Computed values

Q: What does HSE give for the Be_Ga–Cl_O pair in monoclinic gallium oxide (charge +1, spin 1/2, on the Ga site with 4 O at a mean 1.84 Å and the O site with 3 Ga at a mean 1.91 Å, about C1 symmetry, nucleus: Ga with 4 O at 1.81 to 1.89 Å, 3.16 Å from the atom with the most spin) (remark: the isotropic part lacks core polarization)?
A: The Fermi contact term for ⁶⁹Ga is -34.0 MHz and the b(⁶⁹Ga) (axial hf term, A∥ = a + 2b) is 0.59 MHz.

Task: estimate the r²SCAN molecular dynamics result for the recoil ejection of HfBr from the surface of amorphous HfO2 (6.7 OH per nm²) after substitution of Br for OH at 0.8 per nm² (kick along the outward normal to the group HfBr as a whole, which has 6 Hf-O bonds to the surface and whose Hf lies 2.37 Å below the highest atom, 1.19 nm² cell at 0 K) (remark: not checked against measurements; it probably comes clear as an ion, and the cost of making it neutral is counted; may be off, as the trajectory didn't conserve energy well; a learned potential made the glass).
Answer: outward translational energy of desorbed HfBr(OH)4 (estimated, 15.79 eV recoil) 0.70 eV

Task: estimate the r²SCAN on HSE06 geometries result for the B_Si–Hf_Si pair in β-silicon nitride (charge 0, spin 1/2, about Cs symmetry, nucleus: Si with 4 N at 1.73 to 1.75 Å, 3.31 Å from the atom with the most spin, mean of 2 alike) (remark: the isotropic part lacks core polarization).
Answer: isotropic ²⁹Si hyperfine parameter A_iso 4.04 MHz and ²⁹Si anisotropic hyperfine parameter b (with A∥ = a + 2b) -0.41 MHz

Task: estimate the r²SCAN+rVV10 result for the reaction SiH2(g) → SiH2* (addition to dangling bonds; the Si atom bridges the two sites) at two bonded surface atoms (bare C and bare C) on otherwise hydrogen-terminated diamond(110) (1.07 nm² cell) (remark: this method missed its lab check on barriers; no saddle was found; the barrier from the intact adsorbed state is unknown).
Answer: activation barrier from the start of the path 0.00 eV

Q: What does r²SCAN on HSE06 geometries give for Mo on Zr's site in monoclinic ZrO2 (P21/c) (charge 0, spin 1, about C1 symmetry, nucleus: Zr with 7 O at 2.06 to 2.26 Å, 3.45 Å from the atom with the most spin) (remark: not checked against measurements)?
A: The ⁹¹Zr quadrupole coupling constant CQ is -22.0 MHz.

Q: What does PBEsol (partly with r²SCAN force constants) + T-matrix and Boltzmann transport give for Gd_In in indium gallium zinc oxide (ZnInGaO4) (R3m) (ordered model, neutral, 1e20 defects/cm³) (remark: the same calculation in r2SCAN missed its lab check; the real, disordered material conducts heat much less well)?
A: The mean rate of pure mass-difference scattering of phonons by defects at 0.5 THz is 0.0024 ns⁻¹, the mean rate of pure mass-difference scattering of phonons by defects at 1 THz is 0.042 ns⁻¹, the mean rate of pure mass-difference scattering of phonons by defects at 1.5 THz is 0.26 ns⁻¹, the mean rate of pure mass-difference scattering of phonons by defects at 2 THz is 1.7 ns⁻¹, the mean rate of pure mass-difference scattering of phonons by defects at 3 THz is 7.0 ns⁻¹ and the mean rate of pure mass-difference scattering of phonons by defects at 4 THz is 12 ns⁻¹.

Task: estimate the harmonic transition-state theory on optB88-vdW//rev-vdW-DF2 result for the elementary step ScI3* → ScI2* + I* over Al/Sc-terminated Al3Sc(111) with 16.4 Al adatoms per nm² (1.16 nm² cell) (remark: the same calculation in rev-vdW-DF2 missed its lab check on clean surfaces' barriers; the surface itself rearranges; the barrier may be too high, as the path starts above the reactants' lowest state; the saddle has no imaginary mode on a rigid slab; the saddle is mainly another motion than the bond's breaking; may be too fast, as any rise to the separated fragments isn't counted).
Answer: lg(k_fwd/s⁻¹) at 200 °C 3.5, lg(k_fwd/s⁻¹) at 300 °C 5.0 and lg(k_fwd/s⁻¹) at 400 °C 6.1

Q: What does HSE give for Pd_Mg in normal spinel magnesium aluminate?
A: The minimum stable charge q_min is -2 e.

Q: What does HSE give for the As_N–Cd_Ga pair in α-gallium nitride (in its lowest form at each charge) (remark: its two charges lie on unlike sites or axes; a charge isn't stable at this strain; not checked against measurements)?
A: The (+1/0) charge transition level above the VBM at -2% biaxial strain in the (001) plane is -0.095 eV.

Q: What does ωB97M-V/SMD//B3LYP-D4 with 12 explicit outer waters and a learned potential's vibrations give for the aqueous conversion of [TiO(C9H7NO)(H2O)4]²⁺ (octahedral, singlet, ligand bound by 1 phenolic O, protonated at ring N) to [Ti(C9H7NO)(OH)2(H2O)3]²⁺ (octahedral, singlet, ligand bound by 1 phenolic O, protonated at ring N) (balanced by liquid water; ligand, in any protonation state: 8-hydroxyquinolinate) (remark: not checked against measurements; unsure by about 10 kJ/mol)?
A: The standard ΔG at 25 °C is 8.0 kJ mol⁻¹.

Task: estimate the RPBE on r²SCAN geometries result for one impact of a neutral 25 eV Br atom on bare Si(100), with buckled dimers (p(2×2)) (incident along the normal, aimed at a point 0.1 Å from the highest Si atom, on a line that passes 0.10 Å from Si at the top and 1.82 Å from Si 1.4 Å below the top, slab at 0 K) (remark: not checked against measurements; not converged with the k-mesh; one trajectory, not a mean).
Answer: lasting ΔE: relaxed slab with Br and whatever it lost, at rest, minus pristine slab and free Br 2.41 eV

Task: estimate the optB88-vdW//rev-vdW-DF2 result for CH3OH adsorbed on Ru(10-15) precovered with 5.9 C2H5 per nm² (1.35 nm² cell) (remark: the same calculation in rev-vdW-DF2 missed its lab check on clean surfaces; the layer has a lower arrangement that the search missed; the search may have missed a lower arrangement of the layer).
Answer: adsorption energy, with more negative values meaning stronger binding -0.51 eV and change in adsorption energy relative to the clean surface (positive = weaker binding) 0.53 eV

Q: What does transition-state theory on RPBE with r²SCAN+rVV10's prefactor give for a single Cr adatom at an A step (with a square microfacet) of Ir(111) (remark: the same calculation in r2SCAN+rVV10 missed its lab check on barriers; the prefactor is assumed, and may be tenfold off)?
A: The Γex per path for step descent at 25 °C is 1.0 s⁻¹, the Γex per path for step descent at 100 °C is 310 s⁻¹, the Γex per path for step descent at 250 °C is 210000 s⁻¹ and the Γex per path for step descent at 400 °C is 8e+06 s⁻¹.

Task: estimate the HSE result for a •In≡P2O dangling bond with an added F, near the Al2O3/InP(001) interface with In termination (0.3 Å into the InP from interface 2, the lower cation-terminated (001) face of InP against Al2O3) (remark: one site in one model; shallow levels aren't counted; a lower structure may be missing; the passivant also bonds to other atoms).
Answer: lowest-energy charge state over the entire InP bandgap 0.00 e

Q: What does HSE06//r²SCAN+rVV10 give for the removal of one surface atom as H2O(g) on reorganized amorphous SiO2 surface with free OH sites after HCl adsorption to a coverage of 4.1 nm⁻² (1.45 nm² cell) (remark: not checked against measurements; a rebuilt layer, which a real surface needn't reach; an upper bound; one patch of a glass that a learned potential made)?
A: The minimum removal energy over the sites sampled, any ligands coming from the surface is 0.33 eV.

Q: What does r²SCAN give for an O atom (bonded to 3 Ga; 2.84 Å from the defect) at interstitial H (charge -1; as a hydroxyl; nearest metals Zn at 2.4 Å, Ga at 2.5 Å, Ga at 2.6 Å, Zn at 2.6 Å and Ga at 2.9 Å) in amorphous gallium zinc oxide with an atomic Ga:Zn ratio of 1:1 (remark: not checked against measurements; a learned potential made the glass; metals trap two of the electrons; without the cell's charged background, about 0.2 eV higher per unit of positive charge; with the core hole its sign may differ)?
A: The initial-state O 1s core-level shift (CLS) from the mean O binding energy in the defect-free film is 0.50 eV and the ΔEB(O 1s, initial state) with respect to the same site in the defect-free cell is 0.02 eV.